- Co2Ni6Ir [#12]: r2SCAN meta-GGA mean Co Bader volume 10.1 Å^3, mean Ni Bader volume 10.6 Å^3, mean Ir Bader volume 16.1 Å^3
- Y4AuGa3 [Pmm2]: r2SCAN meta-GGA mean Y Bader volume 17.5 Å^3, mean Au Bader volume 33.9 Å^3, mean Ga Bader volume 29.4 Å^3